Simulation summary

Within MACE-MPA-0 (machine-learned potential), Ag incorporated on the Bi sublattice in hexagonal Bi₂Si₃O₉ (space group P6₃/m, no. 176) (1 in 4) is found to have a substitution energy of 5.4 eV.
Bi incorporated on the Te sublattice (next to 1 Ti and 2 Zr) in a sheet of Zr₃TiTe₈ (1 in 24) was studied in vdW-DF2 (remark: doubtful: it includes the strain energy of another functional's geometry), where its substitution energy equals 1.5 eV.
Sn incorporated on the Bi sublattice in monoclinic NiPtBi₂O₈ (space group P2/m, no. 10) (1 in 4) was studied in r2SCAN meta-GGA, where its substitution energy equals -2.1 eV.
Within PET-OMat-S (machine-learned potential), Nb incorporated on the Hf sublattice in half-Heusler HfIrSb (space group F-43m, no. 216) (1 in 16) is found to have a substitution energy of 1.3 eV.
Br incorporated on the S sublattice (site 1 of 8) in trigonal Hf₂ZrNbS₈ (space group P3m1, no. 156) (1 in 32) was studied in rVV10, where its substitution energy equals 0.3 eV.
Within HSE06 hybrid DFT, W incorporated on the Nb sublattice in tetragonal Nb₂Ga₃Al₃ (space group P-4m2, no. 115) (1 in 8) (remark: doubtful: it includes the strain energy of another functional's geometry) is found to have a substitution energy of 1.7 eV.
Within DFT-LDA, a substitutional S impurity in 3R graphite (carbon) (1 in 64) (remark: doubtful: it includes the strain energy of another functional's geometry) is found to have a substitution energy of 3.6 eV.
Bi incorporated on the Sn sublattice (site 1 of 3) in monoclinic CdSn₅Te₆ (space group C2/m, no. 12) (1 in 15) was studied in OFR2 (remark: doubtful: it includes the strain energy of another functional's geometry), where its substitution energy equals 0.3 eV.
Zn incorporated on the Pd sublattice (next to 7 Mg, 6 Pd and 1 Sn) in monoclinic Mg₅Pd₆Sn (space group P2/m, no. 10) (1 in 12) was studied in optB86b-vdW (remark: doubtful: it includes the strain energy of another functional's geometry), where its substitution energy equals 1.1 eV.
Within HSE06 hybrid DFT, Ga incorporated on the Ni sublattice in tetragonal PdNiGe (space group P4/nmm, no. 129) (1 in 8) is found to have a substitution energy of 2.1 eV.
C incorporated on the N sublattice in orthorhombic Zr₃GaN (space group Cmcm, no. 63) (1 in 6) was studied in MACE-MPA-0 (machine-learned potential), where its substitution energy equals 1.7 eV.
S incorporated on the N sublattice in cubic Zr₄N (space group Pm-3m, no. 221) (1 in 8) was studied in r²SCAN+rVV10 (remark: doubtful), where its substitution energy equals 0.5 eV.
Cu substituting for Co in Zr5CoSb3 (space group P63/mcm) (1 in 4) was studied in r2SCAN meta-GGA, where its substitution energy equals -0.3 eV.
Al substituting for Ge in MgPt7Ge2Bi2 (space group Fmmm) (1 in 4) was studied in MACE-MPA-0 (machine-learned potential), where its substitution energy equals -0.3 eV.
Zn incorporated on the Fe sublattice (next to 8 Fe) in D03 triiron aluminide (1 in 24) was studied in r2SCAN meta-GGA, where its substitution energy equals 0.5 eV.
Within r2SCAN meta-GGA, Se incorporated on the S sublattice in Nb₂SC MAX phase (1 in 8) is found to have a substitution energy of 0.8 eV.
Within r²SCAN+SOC, Ta incorporated on the Zr sublattice in monoclinic Mg₂ZrTiN₄ (space group P2/m, no. 10) (1 in 4) (remark: doubtful: it includes the strain energy of another functional's geometry) is found to have a substitution energy of 0.7 eV.
Be incorporated on the Zn sublattice (site 2 of 3) in 6H-zinc sulfide (space group P6₃mc, no. 186) (1 in 18) was studied in PET-OMat-S+D3(BJ) (machine-learned potential), where its substitution energy equals -0.4 eV.
Within r2SCAN meta-GGA, Se incorporated on the O sublattice (site 2 of 5) in monoclinic LSO (Lu₂SiO₅) (space group P2₁/c, no. 14) (1 in 20) is found to have a substitution energy of 4.7 eV.
Within SevenNet-0 (machine-learned potential), W substituting for Hf in Mg2HfIn (space group P4/mmm) (1 in 8) is found to have a substitution energy of 1.9 eV.
Within HSE06 hybrid DFT, P substituting for C (next to 4 Si) in Ge3Si11C2 (space group P1) (1 in 4) (remark: doubtful: the cell isn't fully relaxed) is found to have a substitution energy of -1.5 eV.
Within SCAN+rVV10, Pt incorporated on the Cu sublattice in hexagonal Ag₃Cu (space group P-6m2, no. 187) (1 in 9) (remark: doubtful: it includes the strain energy of another functional's geometry) is found to have a substitution energy of -0.7 eV.
Sb incorporated on the Nb sublattice in a sheet of niobium oxide dibromide (NbOBr₂) (1 in 8) was studied in DFT-LDA (remark: doubtful: it includes the strain energy of another functional's geometry), where its substitution energy equals 4.7 eV.
Within HSE06 hybrid DFT, In substituting for Pd in LaPt4Pd (space group P-6m2) (1 in 6) is found to have a substitution energy of -0.3 eV.